Computed values

| formula | space group | case | method | computed minimum direct energy gap [eV] |
|---|---|---|---|---|
| monoclinic Hg3MgSSe2Te | Cm | - | mBJ | 0.943 |
| trigonal ZnMg5O6 | P-3m1 | at 20 GPa | WC | 4.210 |